clean W(110) surface, inhibitor layer of 1,2,4-triazole (bound by triazole → C2H3N3*), supercell area 1.48 nm², surface density 0.7 molecules per nm² by r2SCAN+rVV10 (remark: sensitive to the site) => mean interatomic distance of the C-W bonds to the surface 2.39 Å, mean interatomic distance of the N-W bonds to the surface 2.15 Å, mean Bader charge of the largest adsorbed fragment of a molecule -2.26 e, inhibitor-induced change in the dipole moment of the cell, relative to the uninhibited surface, positive if its positive end points away from the surface 0.50 e Å